Simulation summary

formula & symmetry & theory & density [g/cm3] & mean distance to the closest neighbouring atom [Å] & cell length a [Å] & unit-cell parameter c [Å] & Ta-site bond length averaged over the 16 nearest neighbours [Å] \\
\hline
TaW$_{2}$ & No. 194 & r²SCAN & 17.54 & 2.742 & 5.278 & 8.612 & 3.125 \\